{"formula": "In impurity in the Σ17 (410)/[001] symmetrical tilt grain boundary of fcc Cu", "case": "solute at the most compressed Cu site of the GB, 1 atom per 0.79 nm²", "xc": "r²SCAN", "remark": "this method missed its lab check", "impurity segregation energy with respect to the substitutional position in bulk Cu (negative = attractive) [eV]": 0.38}